According to r²SCAN, La3Ni4P4 in Immm has a heat of formation of -1.17 eV/atom.
At the r²SCAN level, MgTiN2 in Pnma shows a heat of formation of -1.53 eV/atom.
According to HSE, Li3Ca2SbO6 in C2/m has a heat of formation of -2.25 eV/atom.
According to r²SCAN, Mg8Hg3ZrS12 in P1 has a heat of formation of -1.23 eV/atom.
At the r²SCAN level, Mn2CoPb3 in Cmmm shows a heat of formation of 0.15 eV/atom.
According to r²SCAN, CuIn12V3O28 in P1 has a heat of formation of -1.82 eV/atom.
At the rev-vdW-DF2 level, ScGa7Se20 in Cm shows a heat of formation of -0.47 eV/atom.
According to r²SCAN, V36C23S in Pmm2 (non-spin-polarized) has a heat of formation of -0.60 eV/atom.
At the r²SCANh level, Ca23ZnSn4O32 in Cmmm shows a heat of formation of -2.91 eV/atom.
At the r²SCAN level, In8Mo12O47(CO) in P1 (no spin) shows a heat of formation of -1.95 eV/atom.
At the r²SCAN+rVV10 level, MgZn3Se4 in Pmn21 shows a heat of formation of -0.97 eV/atom.
At the r²SCAN+rVV10 level, monoclinic strontium zinc tungstate shows a heat of formation of -2.77 eV/atom.
According to r²SCAN, Zr4InC2Sb in P-6m2 has a heat of formation of -0.86 eV/atom.
At the r²SCAN+rVV10 level, Ge2Sb2Se5 in P-3m1 shows a heat of formation of -0.23 eV/atom.
At the r²SCAN+rVV10 level, CuHgInTe3 in Cc shows a heat of formation of -0.27 eV/atom.
According to r²SCAN0, Ba16PO15 in Im-3m has a heat of formation of -2.58 eV/atom.
At the r²SCAN level, Ti11RhB24 in R-3m shows a heat of formation of -0.99 eV/atom.
At the r²SCAN+rVV10 level, In4Se3S2 in P3m1 shows a heat of formation of -0.69 eV/atom.
According to r²SCAN, Y4N2Te2S in C2/m has a heat of formation of -1.96 eV/atom.
According to r²SCAN, GdCrTeO6 in P-31c has a heat of formation of -2.32 eV/atom.
At the GGA-PBEsol level, SrTi2Bi2O in P4/mmm shows a heat of formation of -1.26 eV/atom.
At the r²SCAN+rVV10 level, Fe4AlGe in P3m1 shows a heat of formation of -0.06 eV/atom.
According to r²SCAN, CaBiVO5 in Pbca has a heat of formation of -2.52 eV/atom.
According to r²SCAN, Zr3Bi in I-4 has a heat of formation of -0.32 eV/atom.